Computed values

trigonal Ga₃InP₃As (P3m1, #156) by HSE06 (remark: without LO-TO splitting) => maximum zone-center phonon frequency (no LO-TO splitting) 383 1/cm
hexagonal ZnO (P6₃mc, #186), (112̄0) in-plane biaxial strain of +1%, no out-of-plane cell relaxation by GGA-PBEsol (remark: without LO-TO splitting) => maximum zone-center phonon frequency (no LO-TO splitting) 529 1/cm